crystal & symmetry & case & functional & remark & result & measured \\
\hline
Ti2AlN(0001) contact to BaO(100), coincidence cell 2 & - & - & r2SCAN+rVV10 with HSE06 band edges & this method failed a lab check: a barrier's change between two metals on one substrate & n-SBH 1.04 eV; p-SBH 2.19 eV & - \\
BeS(110) with a SnO2(110) overlayer & - & - & r2SCAN+rVV10 & - & work of separation per unit area 0.654 J/m²; shortest distance across the interface 1.59 angstrom; interfacial dipole -0.0120 eV & - \\
Ca2Ta2O7(100)/CaTe(100) stack & - & - & r2SCAN+rVV10 with HSE06 band edges & - & VBM of Ca2Ta2O7 relative to CaTe -1.49 eV; CBM of Ca2Ta2O7 relative to CaTe 0.199 eV & - \\
I-4 Ni3P(110) on P213 FeSi(110) & - & - & r2SCAN+rVV10 with HSE06 band edges & this method failed a lab check: a barrier's change between two metals on one substrate & n-SBH 0.794 eV; p-SBH 0.662 eV & - \\
Ge/Al0.0625Ga0.9375As0.5P0.5 on GaAs(110) & - & - & HSE06 + spin-orbit coupling & - & VBM of Ge relative to Al0.0625Ga0.9375As0.5P0.5 0.784 eV; computed bandgap of Ge 0.711 eV; computed bandgap of Al0.0625Ga0.9375As0.5P0.5 1.69 eV & - \\
AlAs/GaAs on Al0.9375Ga0.0625As(001) & - & - & HSE06 + spin-orbit coupling & - & CBM of GaAs relative to AlAs -0.118 eV; VBM of AlAs relative to GaAs -0.603 eV; computed bandgap of AlAs 1.99 eV; computed bandgap of GaAs 1.27 eV & the interface of GaAs with AlAs: conduction band offset = 0.29 eV (AlAs's edge is the higher, 300 K), valence band offset = 0.45 eV (in size) \\
GdCuAs2 & P4/nmm & (102) surface & r²SCAN & - & specific surface energy 0.9 J/m² & - \\
CuAl(001) with a PaAs(100) overlayer & - & - & r2SCAN+rVV10 & - & work of separation per unit area 2.01 J/m²; shortest distance across the interface 2.53 angstrom; work function of PaAs minus that of CuAl -1.16 eV & - \\
YCu6Ge2 & P4/mmm & - & r²SCAN & - & ρ 7.86 g/cm³; E_compound − E_competing phases 56 meV per atom; cohesive energy (E_coh) 4.17 eV/atom; DOS at the Fermi level 0.34 per eV per atom & - \\
AgScO2(0001)/BaBiO3(20-1) stack & - & - & r2SCAN+rVV10 with HSE06 band edges & - & VBM of AgScO2 relative to BaBiO3 -0.629 eV; CBM of AgScO2 relative to BaBiO3 2.30 eV & - \\
rhombohedral Al2O3(0001) with a Xe(111) overlayer & - & - & r2SCAN+rVV10 & - & work of separation per unit area 0.258 J/m²; shortest distance across the interface 3.13 angstrom; interfacial dipole -0.443 eV & - \\
TlF3(010)/NdBO3(011) stack & - & - & r2SCAN+rVV10 with HSE06 band edges & 4f levels left out & VBM of TlF3 relative to NdBO3 -2.84 eV; CBM of TlF3 relative to NdBO3 -6.02 eV & - \\
CaS(100) with a RbHgF3(100) overlayer & - & - & r2SCAN+rVV10 & - & work of separation per unit area 1.40 J/m²; shortest distance across the interface 2.15 angstrom; interfacial dipole 0.266 eV & - \\
I4/mmm Ba2ZrO4(001) on I-42d CdSnAs2(100) & - & - & r2SCAN+rVV10 & - & work of separation per unit area 0.397 J/m²; shortest distance across the interface 1.89 angstrom; interfacial dipole -3.39 eV & - \\
Si1−xGex (x = 0.53125)/Ge on Ge(001) & - & - & HSE06 + spin-orbit coupling & - & CBM of Ge relative to Si0.46875Ge0.53125 0.305 eV; VBM of Si0.46875Ge0.53125 relative to Ge -0.270 eV; computed bandgap of Si0.46875Ge0.53125 0.681 eV; computed bandgap of Ge 0.716 eV & - \\
Cmc21 HfGeTe4(010) on F-43m ZnSe(110) & - & - & r2SCAN+rVV10 & - & work of separation per unit area 0.290 J/m²; shortest distance across the interface 3.04 angstrom; interfacial dipole -0.513 eV & - \\
Re(10-11) contact to MgNb2O6(100) & - & - & r2SCAN+rVV10 with HSE06 band edges & this method failed a lab check: a barrier's change between two metals on one substrate & n-SBH 1.63 eV; p-SBH 3.55 eV & - \\
P-3m1 Sc2C(01-11) on C2/c NdNbO4(110) & - & - & r2SCAN+rVV10 & - & shortest distance across the interface 2.05 angstrom; interfacial dipole 1.76 eV & - \\
Sc4C2S & Cmcm & - & r²SCAN & the crystal is unstable & energy liberated by reaction with solid Al 2.25 eV per Al atom & - \\
CaF2(111)/Ba2ZnAs2(110) stack & - & - & r2SCAN+rVV10 with HSE06 band edges & - & VBM of CaF2 relative to Ba2ZnAs2 -6.97 eV; CBM of CaF2 relative to Ba2ZnAs2 1.41 eV & - \\
BiF3(100) with a TiRu(111) overlayer & - & - & r2SCAN+rVV10 & - & shortest distance across the interface 1.99 angstrom; interfacial dipole -1.56 eV & - \\
KBiF4 & P4/mmm & - & r²SCAN & - & formation enthalpy -2.8 eV/atom & - \\
β-Al0.25In0.25Ga1.5O3/β-AlInxGa1−xO3 (x = 0.5) on β-Ga2O3(−201) & - & - & a dielectric-dependent hybrid + spin-orbit coupling & this method failed a lab check: barrier for holes & VBM of β-Al0.25In0.25Ga1.5O3 relative to β-AlIn0.5Ga0.5O3 -0.111 eV & - \\
R-3 In6WO12(0001) on P63/mmc MoSe2(0001) & - & - & r2SCAN+rVV10 with HSE06 band edges & - & VBM of In6WO12 relative to MoSe2 -2.09 eV; CBM of In6WO12 relative to MoSe2 0.234 eV & - \\